DFT results

| crystal | space group | case | functional | remark | result | experiment |
|---|---|---|---|---|---|---|
| trigonal Sr<sub>3</sub>Cu<sub>2</sub>Zn<sub>2</sub>Sb<sub>4</sub> | #164 | Hg atom occupying a Zn lattice site, 1 in 6 | r²SCAN | - | calculated highest occupied to lowest unoccupied eigenvalue gap 0.000 eV | - |
| rhombohedral indium gallium zinc oxide | #160 | Rh atom occupying a Zn lattice site, 1 in 7 | r²SCAN | doubtful: the moment doesn't fit the electron count, so bands are partly filled on this k-mesh | net spin magnetic moment per cell 1.222 Bohr magnetons; maximum spin magnetic moment on a single atom 0.867 Bohr magnetons | - |
| orthorhombic HfZr<sub>2</sub>PtAuNiAl<sub>3</sub> | #44 | - | MGGAC | - | average DOS within approximately ±0.4 eV of the Fermi level 0.499 states/eV per atom | - |
| Ca2VO4 | Pbam | (010) surface, 4.6 Å film | r²SCAN | - | maximum spin magnetic moment on a single atom 0.872 Bohr magnetons | - |
| monoclinic Rb<sub>2</sub>OsF<sub>2</sub>Br<sub>4</sub> | #12 | S atom occupying a F lattice site, 1 in 8 | r2SCAN+D3(BJ)-ATM | - | net spin magnetic moment per cell 7 Bohr magnetons; maximum spin magnetic moment on a single atom 1.133 Bohr magnetons | - |
| tetragonal La<sub>2</sub>Mn<sub>2</sub>O<sub>3</sub>Se<sub>2</sub> | #139 | (100) facet, 4.0 Å film | r²SCAN | not the ground state | electron affinity (EA) 3.1 eV | - |
| monoclinic Rb<sub>2</sub>In<sub>2</sub>As<sub>2</sub>O | #12 | N atom occupying an O lattice site, 1 in 4 | PBEsol | doubtful | net spin magnetic moment per cell 0.212 Bohr magnetons; maximum spin magnetic moment on a single atom 0.082 Bohr magnetons | - |
| tetragonal Pd<sub>2</sub>AgSe<sub>4</sub> | #141 | Cu atom occupying an Ag lattice site, 1 in 4 | v2-sregTM | - | average DOS within approximately ±0.4 eV of the Fermi level 0.491 states/eV per atom | - |
| monoclinic Ni<sub>3</sub>Sn<sub>2</sub>Sb<sub>2</sub> | #8 | (010) facet, 8.1 Å film | PBEsol | - | average DOS within approximately ±0.2 eV of the Fermi level 0.561 states/eV per atom | - |
| rhombohedral Fe<sub>3</sub>Ga<sub>2</sub> | #166 | (10-11) facet, 16.7 Å film | r²SCAN | - | net magnetization 1.4 μ_B/atom | - |
| tetragonal Mg<sub>12</sub>AuIn<sub>3</sub> | #123 | neutral antisite Au on the Mg sublattice (site 2 of 5), 32-atom cell | PBEsol | doubtful | average DOS within approximately ±0.4 eV of the Fermi level 0.422 states/eV per atom | - |
| trigonal Ta<sub>2</sub>TiSi<sub>2</sub>C<sub>5</sub> | #156 | Ge atom occupying a C lattice site (next to 4 Si), 1 in 15 | optB88-vdW | - | average DOS within approximately ±0.4 eV of the Fermi level 0.314 states/eV per atom | - |
| rhombohedral Ni<sub>3</sub>Cu<sub>2</sub> | #166 | (10-11) facet, 8.5 Å film | r²SCAN | - | electron work function 4.6 eV | - |
| tetragonal Ti<sub>3</sub>Pd<sub>4</sub>Sb<sub>4</sub> | #121 | - | SCAN | doubtful: it includes the strain energy of another functional's geometry | formation energy from the elements -0.8 eV per atom | - |
| trigonal potassium hexafluorotechnetate(IV) | #147 | Na atom occupying a K lattice site, 1 in 6 | r²SCAN | - | ΔE<sub>sub</sub> 0.7 eV | - |
| tetragonal TiMnAl<sub>2</sub> | #123 | - | r²SCAN | - | lattice parameter a 2.780 Å; c-axis lattice parameter 7.829 Å; density ρ 4.304 g/cm^3; mean nearest-neighbour distance 2.704 Å; shortest interatomic distance 2.679 Å | - |
| rhombohedral H<sub>3</sub>SeBr | #160 | - | LDA | doubtful: it relaxed to a cell whose proportions differ from the given one's by over 8% | volume per atom 15 Å3/atom | - |
| Mg3Ag4Al | I4/mmm | - | HSE06 | - | average DOS within approximately ±0.4 eV of the Fermi level 0.203 states/eV per atom; shear modulus (VRH average) 39.15 GPa; VRH-averaged elastic modulus E 99.56 GPa; C<sub>11</sub> 142.5 GPa; C<sub>12</sub> 18.70 GPa; C<sub>13</sub> 58.40 GPa | - |
| cubic Co<sub>2</sub>FeSi | #221 | - | MS2 | - | net magnetization 1.4 μ_B/atom | Co2FeSi (Fm-3m): saturation moment per atom = 1.49 μB (at 4.2 or 5 K) |
| MnCuZn6 | P4/mmm | Cr substituting for Mn, 1 in 4 | PBEsol | doubtful | net spin magnetic moment per cell 11.89 Bohr magnetons | - |
| orthorhombic Co<sub>7</sub>Rh | #44 | - | PBEsol | - | average DOS within approximately ±0.4 eV of the Fermi level 1.091 states/eV per atom; electron spin polarization in an energy window around E<sub>F</sub> -30.46 %; maximum spin magnetic moment on a single atom 1.726 Bohr magnetons | - |
| tetragonal Cu<sub>2</sub>InAlTe<sub>4</sub> | #121 | - | PBEsol | - | m<sub>h</sub>* (harmonic average over directions) 0.121 m_e; shear modulus (VRH average) 23.01 GPa; VRH-averaged elastic modulus E 60.52 GPa; C<sub>11</sub> 73.19 GPa; C<sub>12</sub> 44.95 GPa; C<sub>13</sub> 44.82 GPa | - |
| tetragonal Ba<sub>2</sub>Ag<sub>4</sub>SbAs<sub>3</sub> | #115 | neutral vacancy on the As sublattice (4-fold site), 30-atom cell, from the pure elements | SevenNet-0 (machine-learned potential) | - | E<sub>form</sub> 0.1 eV | - |
| rhombohedral gallium monosulfide | #166 | vanadium atom occupying a S lattice site, 7.14% V | optPBE-vdW | doubtful: the moment doesn't fit the electron count, so bands are partly filled on this k-mesh | net spin magnetic moment per cell 3.228 Bohr magnetons; maximum spin magnetic moment on a single atom 2.544 Bohr magnetons | - |
| hexagonal La<sub>2</sub>AuZnSi<sub>2</sub> | #187 | neutral vacancy on the Au sublattice, 24-atom cell, from the pure elements | r²SCAN | - | E<sub>form</sub> 2.2 eV | - |
| orthorhombic Zn<sub>4</sub>SSe<sub>2</sub>Te | #38 | neutral antisite Te on the Zn sublattice (next to 2 S and 2 Se), 32-atom cell | r²SCAN | - | net spin magnetic moment per cell 2 Bohr magnetons; maximum spin magnetic moment on a single atom 0.678 Bohr magnetons | - |
| tetragonal RhPtNiAl<sub>3</sub> | #99 | - | OFR2 | - | average DOS within approximately ±0.4 eV of the Fermi level 0.397 states/eV per atom | - |
| rhombohedral Pt<sub>3</sub>TeSe<sub>5</sub> | #146 | two-dimensional structure, 1 layer | rVV10 | - | energy of cleavage 0.5 J m⁻² | - |
| rhombohedral InAu<sub>3</sub>Sn<sub>3</sub> | #148 | (0001) facet, 11.9 Å film | SCAN+rVV10 | - | average DOS within approximately ±0.2 eV of the Fermi level 0.424 states/eV per atom | - |
| IrNi4Zn5 | P4/mmm | - | PBEsol | - | volume per atom 12 Å3/atom | - |
| hexagonal UAuSn | #194 | (11-20) facet, 5.0 Å film | PBEsol | - | surface formation energy 1.1 J m⁻² | - |
| Mg4CdTe5 | R3m | (11-20) surface, 9.1 Å film | vdW-DF-C09 | - | ionisation energy 5.7 eV | - |